First-principles data

| Crystal | Symmetry | Case | Method | Remark | Strain-induced change in total energy [meV per atom] |
|---|---|---|---|---|---|
| Ti2CGe MAX phase | P63/mmc | -0.75% uniaxial strain along [0001] | LAK | doubtful: it includes the strain energy of another functional's geometry | 2.357 |